With RPBE//r²SCAN+rVV10, we obtain for initially bare Si0.5Ge0.5(100), with buckled dimers (p(2×2)), after adsorbing 6.5 HCl per nm² (cell area 1.23 nm²) (remark: a rebuilt layer, which a real surface needn't reach; one random arrangement of the alloy; r2SCAN+rVV10 missed its lab check on level shifts) a change in vacuum level on surface modification, aligned to the potential in the slab interior of 0.42 eV.
Calculations on an O atom (bonded to 2 In and 2 Zn at 1.98 to 2.23 Å) in InGaZnO<sub>4</sub> with an amorphous structure (quenched structure 6, no defects) with r²SCAN with semicore states (remark: such values missed their lab check; a learned potential made the glass) yield an oxygen-17 quadrupolar coupling C_Q of -1.84 MHz.
With PBE0-D3(BJ), we obtain for gaseous PMe3 a molecular dipole moment of 1.29 D, a HOMO level of -6.33 eV, a computed E<sub>LUMO</sub> − E<sub>HOMO</sub> of 6.17 eV, a zero-point vibrational energy (ZPVE) of 295.4 kJ mol⁻¹, a standard molar entropy S°_m(298 K) of 315 J/(mol K) and a harmonic ν̃ of the most intense IR band of 3033 cm^-1.
Calculations on O-deficient, Gd-doped monoclinic ZrO<sub>2</sub> (P21/c), 12.5% of cation sites holding Gd and 3.12% of O sites empty for charge neutrality (zero external stress, random alloy modelled by one Zr<sub>28</sub>Gd<sub>4</sub>O<sub>62</sub> SQS) with DFT (LDA) yield a mean strain-clamped static permittivity, electronic plus ionic of 19.2, a smallest principal component of the clamped static dielectric tensor of 16.5, an intermediate principal low-frequency dielectric constant at constant strain, ionic plus electronic of 19.7 and a largest principal static ε<sub>r</sub> at constant strain of 21.5.
With HSE06 on r²SCAN geometries, we obtain for an O atom (bonded to 1 Ga and 2 Zn; 2.53 Å from the defect) at an O vacancy holding two H (charge 0; as two H on metals; the missing O was bonded to 2 Ga and 1 Zn; nearest metals Ga at 1.8 Å, Zn at 1.9 Å, Ga at 2.2 Å, Zn at 3.2 Å and Ga at 3.2 Å) in amorphous oxide of Ga and Zn in the atomic ratio 1:1 (remark: such values missed their lab check; a learned potential made the glass; the sign means little, as η is near 1) an oxygen-17 quadrupolar coupling C_Q of 2.92 MHz.
With transition-state theory on r²SCAN+rVV10, we obtain for (cyclopentadienyl)tris(dimethylamido)hafnium adsorbed on a full inhibitor layer of methanethiol (bound by MeSH → CH3S* + ½ H2; 8.1 per nm²), less one molecule per cell, on bare (110) face of tungsten (A = 1.48 nm², P = 10 Pa) (remark: not checked against measurements; the reference layer relaxed to a lower form; with estimated vibrations) a lg θ<sub>eq</sub> for molecular adsorption at 250 °C, with no reactions considered of -9.1.
Calculations on Cd-doped wurtzite ZnO with Cd on 41.7% of cation sites (zero external stress, random alloy modelled by one Zn<sub>28</sub>Cd<sub>20</sub>O<sub>48</sub> SQS) with DFT-r2SCAN (remark: the same calculation in r2SCAN+rVV10 missed its lab check; the gap is narrow, which makes responses unsure) yield an ε<sub>∞</sub> perpendicular to c of 5.47 and an electronic contribution-only relative permittivity ε<sub>∞</sub>,33, 3 ∥ c of 5.44.
With r²SCAN+rVV10, we obtain for one Ru atom on free-standing graphene with a divacancy whose 4 rim atoms are replaced by N and O in turn (where it lands, in a periodic sheet of 70 atoms) a work function on the side with the atom of 4.25 eV.
With DFT-HSE06, we obtain for V_O in amorphous In-Ga-Zn-O (In:Ga:Zn = 4:2:3 at. ratio) (S6 (168-atom structural model)) (remark: a learned potential made the glass; not checked against measurements; the RPA puts such levels lower in energy; corrected for the glass's own relaxation) an energy of the conduction band minimum relative to the (+2/0) transition level, between each charge state's most favourable site of -0.23 eV.
With RPBE + defect scattering theory, we obtain for interstitial N in Al2Lu (Fd-3m) (remark: not checked against measurements) a specific residual resistivity (dilute limit) of 23.5 μΩ cm per at.%.
Calculations on a chlorine dopant on a nitrogen site in InN with DD-RSH-CAM yield a closest chlorine–indium distance, charge state +2 of 2.57 Å and a Cl displacement from the ideal lattice site, charge state +2 of 0.08 Å.
Calculations on O<sub>2</sub> adsorbed on germanium (100)-(2×1) terminated with one Cl per dimer atom (molecular adsorption, coverage 0.78 nm⁻²) with rev-vdW-DF2//r²SCAN+rVV10 (remark: not checked against measurements; distant slab atoms move, so it may depend on the cell's size; at best metastable, as a reacted form is lower in r2SCAN+rVV10; a bond of the surface opens) yield an electronic adsorption energy ΔE<sub>ads</sub>, exothermic negative of -0.40 eV.